Simulation summary

According to r2SCAN, an Ir<sub>Mg</sub> center in akimotoite (MgSiO<sub>3</sub>) (R-3) (sublattice concentration 1/14) has a lattice constant a of 4.733 Å, a lattice constant c of 13.70 Å, a mean distance from the doped site to its 6 nearest neighbours of 2.164 Å and a change in volume per atom of 1.121 %.
According to PBEsol, a Cd<sub>Bi</sub> center in a sheet of Bi<sub>2</sub>In<sub>2</sub>Sb<sub>2</sub>Te<sub>9</sub> (sublattice concentration 1/4) has a lattice constant a of 4.229 Å, a lattice constant b of 11.23 Å, a height between the outermost atoms of 7.434 Å, a mean distance from the doped site to its 6 nearest neighbours of 3.037 Å and a change in area per atom of -1.516 %.
At the HSE06 level, a Se<sub>Cl</sub> center (site 2 of 3) in RbCl<sub>3</sub> (P-1) (sublattice concentration 1/18) shows a lattice constant a of 6.267 Å, a lattice constant b of 7.250 Å, a lattice constant c of 8.764 Å, a mean distance from the doped site to its 2 nearest neighbours of 2.385 Å and a change in volume per atom of 2.264 %.
According to r2SCAN, Ti4NbAl5 (Cm) has a lattice constant a of 17.51 Å, a lattice constant b of 2.900 Å and a lattice constant c of 6.671 Å.
According to r2SCAN, a Sc<sub>Ca</sub> center (12-fold site) in Ca<sub>2</sub>AsH (Cmcm) (sublattice concentration 1/16) has a lattice constant a of 4.094 Å, a lattice constant b of 12.52 Å, a lattice constant c of 6.481 Å, a mean distance from the doped site to its 2 nearest neighbours of 2.040 Å and a change in volume per atom of -1.592 %.
At the r2SCAN level, Pd<sub>3</sub>Te<sub>2</sub> (R32) shows a lattice constant a of 6.796 Å and a lattice constant c of 8.067 Å.
According to PBEsol, an Au<sub>Ag</sub> center (3-fold site) in Ag<sub>2</sub>SiS<sub>3</sub> (P2<sub>1</sub>/c) (sublattice concentration 1/8) has a lattice constant a of 6.588 Å, a lattice constant b of 6.572 Å, a lattice constant c of 13.22 Å, a mean distance from the doped site to its 3 nearest neighbours of 2.512 Å and a change in volume per atom of 1.954 %.
At the r2SCAN level, Bi<sub>4</sub>Se<sub>3</sub>O<sub>4</sub> (Amm2) shows a lattice constant a of 8.390 Å, a lattice constant b of 3.927 Å, a lattice constant c of 13.27 Å, a density of 8.638 g/cm³, a mean distance to the nearest neighbour of 2.414 Å and a mean distance from Bi to its 4 nearest neighbours of 2.365 Å.
At the r2SCAN level, a Sc<sub>Ca</sub> center in CaMgSb (I4/mmm) (sublattice concentration 1/18) shows a lattice constant a of 4.447 Å, a lattice constant c of 16.06 Å, a mean distance from the doped site to its 9 nearest neighbours of 3.232 Å and a change in volume per atom of -0.938 %.
According to r2SCAN, a Ga<sub>Cd</sub> center (next to 1 S and 3 Se) in MgCd<sub>5</sub>S<sub>2</sub>Se<sub>4</sub> (R3) (sublattice concentration 1/10) has a lattice constant a of 7.379 Å, a lattice constant c of 20.68 Å, a mean distance from the doped site to its 4 nearest neighbours of 2.513 Å and a change in volume per atom of -0.417 %.
According to r2SCAN+rVV10, a Pb<sub>Hg</sub> center in cinnabar (HgS) (P3<sub>2</sub>21) (sublattice concentration 1/12) has a lattice constant a of 4.154 Å, a lattice constant c of 9.668 Å, a mean distance from the doped site to its 2 nearest neighbours of 2.864 Å and a change in volume per atom of 0.048 %.
At the r2SCAN level, Co<sub>2</sub>NiGa<sub>3</sub> (P4/mmm) shows a lattice constant a of 2.775 Å, a lattice constant c of 9.090 Å, a density of 9.152 g/cm³, a mean distance to the nearest neighbour of 2.472 Å and a shortest distance between two atoms of 2.463 Å.
At the r2SCAN level, a Si<sub>Te</sub> center in wurtzite MgTe (P6<sub>3</sub>mc) (sublattice concentration 1/18) shows a lattice constant a of 4.577 Å, a lattice constant c of 7.413 Å, a mean distance from the doped site to its 4 nearest neighbours of 2.724 Å and a change in volume per atom of -0.552 %.
At the r2SCAN level, Ca<sub>6</sub>O<sub>5</sub>F (C2/m) shows a lattice constant a of 5.885 Å, a lattice constant b of 10.19 Å and a lattice constant c of 5.878 Å.
According to r2SCAN, Tl<sub>2</sub>HgSe<sub>2</sub> (Pbam) has a lattice constant a of 6.387 Å, a lattice constant b of 11.61 Å, a lattice constant c of 4.233 Å, a density of 8.119 g/cm³, a mean distance to the nearest neighbour of 2.737 Å and a shortest distance between two atoms of 2.461 Å.
At the r2SCAN level, the Ti_Sn defect in tetragonal Cu₂HgSnTe₄ (I4̄2m) (site fraction 1/4) shows a lattice constant a of 6.240 Å, a lattice constant c of 12.30 Å, a mean distance from the doped site to its 4 nearest neighbours of 2.650 Å and a change in volume per atom of -1.182 %.
According to HSE06, a Te<sub>S</sub> center (2-fold site) in NaBS<sub>2</sub> (R-3c) (sublattice concentration 1/24) has a lattice constant a of 15.24 Å, a lattice constant c of 7.661 Å, a mean distance from the doped site to its 2 nearest neighbours of 2.152 Å and a change in volume per atom of 2.752 %.
According to PBEsol, a Sn<sub>Ga</sub> center in Heusler LiIrGa<sub>2</sub> (sublattice concentration 1/16) has a lattice constant a of 6.054 Å, a mean distance from the doped site to its 8 nearest neighbours of 2.687 Å and a change in volume per atom of 1.835 %.
At the r2SCAN level, La<sub>8</sub>As<sub>3</sub>P<sub>3</sub>N (R-3m) shows a lattice constant a of 8.506 Å and a lattice constant c of 21.02 Å.
According to r2SCAN, a Zn<sub>Au</sub> center in L21 ZrAu<sub>2</sub>In (sublattice concentration 1/16) has a lattice constant a of 6.764 Å, a mean distance from the doped site to its 8 nearest neighbours of 2.943 Å and a change in volume per atom of -0.250 %.
According to PBEsol, a (100)-oriented film of Zr<sub>4</sub>PtCu (film thickness ~10 Å) has a lattice constant a of 5.182 Å, a lattice constant b of 6.637 Å, a mean distance to the nearest neighbour of 2.700 Å and a height between the outermost atoms of 8.182 Å.
At the r2SCAN level, Pb substituting for In in Ti3InN (C2/m) (1 in 6) shows a lattice constant a of 9.907 Å, a lattice constant b of 4.123 Å, a lattice constant c of 8.194 Å, a mean distance from the doped site to its 14 nearest neighbours of 3.097 Å and a change in volume per atom of 0.608 %.
According to r2SCAN, an Au<sub>Pt</sub> center in Ti<sub>6</sub>PtSn (Pm-3) (sublattice concentration 1/4) has a lattice constant a of 5.127 Å, a mean distance from the doped site to its 12 nearest neighbours of 2.879 Å and a change in volume per atom of 0.499 %.
At the r2SCAN level, Cd<sub>4</sub>SnSe<sub>5</sub> (I4/mmm) shows a lattice constant a of 4.072 Å, a lattice constant c of 28.66 Å, a density of 6.731 g/cm³, a mean distance to the nearest neighbour of 2.828 Å and a shortest distance between two atoms of 2.809 Å.
According to r2SCAN, BaRu<sub>2</sub>Sb<sub>2</sub> (Fmmm) has a lattice constant a of 6.316 Å, a lattice constant b of 6.317 Å, a lattice constant c of 12.34 Å, a density of 7.864 g/cm³, a mean distance to the nearest neighbour of 2.791 Å and a mean distance from Ba to its 16 nearest neighbours of 3.720 Å.
At the r2SCAN level, In<sub>5</sub>GaP<sub>3</sub>As<sub>3</sub> (Pm) shows a lattice constant a of 7.274 Å, a lattice constant b of 4.188 Å and a lattice constant c of 10.28 Å.
At the r2SCAN level, Pb substituting for Pd (11-fold site) in hexagonal Pd2Ge (P-62m) (16.7% Pb) shows a lattice constant a of 6.731 Å, a lattice constant c of 3.825 Å, a mean distance from the doped site to its 11 nearest neighbours of 2.993 Å and a change in volume per atom of 11.81 %.
At the r2SCAN level, a Pb<sub>Sn</sub> center in Ba<sub>2</sub>ZrSnO<sub>6</sub> (Fm-3m) (sublattice concentration 1/4) shows a lattice constant a of 8.370 Å, a mean distance from the doped site to its 6 nearest neighbours of 2.134 Å and a change in volume per atom of 1.387 %.
At the r2SCAN level, O substituting for S in BaAu2SnS4 (I222) (1 in 16) shows a lattice constant a of 6.494 Å, a lattice constant b of 8.050 Å, a lattice constant c of 8.131 Å, a mean distance from the doped site to its 2 nearest neighbours of 2.037 Å and a change in volume per atom of -0.899 %.
According to r2SCAN, Mg<sub>6</sub>RhAg (C2/m) has a lattice constant a of 6.474 Å, a lattice constant b of 6.508 Å and a lattice constant c of 7.968 Å.
At the r2SCAN level, an I<sub>S</sub> center (site 3 of 5) in a sheet of Mo<sub>3</sub>S<sub>5</sub>Te (sublattice concentration 1/15) shows a lattice constant a of 3.271 Å, a lattice constant b of 16.86 Å, a height between the outermost atoms of 4.130 Å, a mean distance from the doped site to its 3 nearest neighbours of 2.873 Å and a change in area per atom of 1.341 %.
At the r2SCAN level, Hf2ZrC3 (P-3m1) shows a lattice constant a of 3.297 Å and a lattice constant c of 16.17 Å.